normal spinel magnesium orthotitanate by HSE06 → lattice constant a 8.367 Å, density 3.639 g/cm³, mean distance to the nearest neighbour 1.903 Å, shortest distance from Ti to another atom 1.833 Å [experiment: a = 8.444 Å (spinel, 298 K), density 3.52 g/cm³ (293 K)]
hexagonal ZnPtSr [P63/mmc, #194], constrained to the BaPtZn lattice by r2SCAN → Drude plasma energy (mean over directions) 4.965 eV, Drude plasma energy (in the basal plane) 5.376 eV, Drude plasma energy (along c) 4.018 eV, resistivity times mean free path, ρλ (mean over directions) 17.02 10⁻¹⁶ Ω m², resistivity times mean free path, ρλ (in the basal plane) 14.96 10⁻¹⁶ Ω m², resistivity times mean free path, ρλ (along c) 23.50 10⁻¹⁶ Ω m²
CaCu2Zn2 [I4/mmm] by r2SCAN → energy of formation -0.16 eV per atom
tetragonal AcAgPH [P4/nmm, #129], +3.6% [100]/[001] shear strain by r2SCAN → lowest optical phonon at the zone centre (negative if imaginary) 61.62 cm⁻¹
cubic Ti2CuRu [Fm-3m, #225] by PET-OMAD-S (machine-learned potential) → volume 14.1 Å³ per atom
Nb2IrRh [P4/mmm] by MS2 → density of states within about 0.2 eV of the Fermi level 0.768 states/eV per atom, mean Fermi velocity 5.338 10⁵ m/s
orthorhombic VTi2Ge2Si4 [C222, #21] by r2SCAN → resistivity at 300 K 15.7 μΩ cm
monoclinic HgCd2Se2Te [Cm, #8] by r2SCAN → mean electron mass 0.05 electron masses
tetragonal NiPt2Fe [P4/mmm, #123], -0.75% strain applied along the [001] axis by MACE-MPA-0 (machine-learned potential) → energy relative to the unstrained cell 0.250 meV/atom, uniaxial stress, positive in tension -0.758 GPa
rhombohedral TaZrC [R3m, #160] by PBEsol → bulk modulus 184 GPa
trigonal actinium(III) oxide (Ac2O3) [P-3m1, #164] by DD-PBE0 → calculated band gap 5.66 eV
rhombohedral MgCs2C2O6 [R-3m, #166] by r2SCAN → mean electron mass 0.88 electron masses